{"formula": "amorphous InGaZnO4", "case": "O atom (neighbours Ga at 1.90 Å (which has 3 O), In at 2.12 Å (5 O), In at 2.12 Å (5 O); 3.16 Å from the defect) at an O vacancy holding one H (charge -1; as H on metal; the missing O was bonded to 2 In and 1 Ga; nearest metals In at 1.9 Å, In at 2.5 Å, Ga at 3.1 Å, Ga at 3.7 Å and Ga at 3.8 Å)", "xc": "HSE06 ΔSCF on r²SCAN geometries", "remark": "not checked against measurements; a learned potential made the glass; it may ionize in a larger cell; metals trap two of the electrons, and in HSE06 such forms are almost never as stable as charge +1; without the cell's charged background, about 0.2 eV higher per unit of positive charge", "O 1s XPS binding energy shift vs. the mean over O atoms in the defect-free film [eV]": -0.90}
{"formula": "reaction IrCp(CO)* → Ir(CO)* + (Cp)* on Al/Ir-terminated IrAl(110)", "xc": "rev-vdW-DF2", "breaking Ir-C bond distance at the TS [Å]": 2.77, "imaginary frequency of the transition state (magnitude, rigid slab) [cm⁻¹]": 3, "Bader charge on the adsorbate in the transition state (net) [e]": -1.30, "ZPE correction to the forward barrier [eV]": -0.07}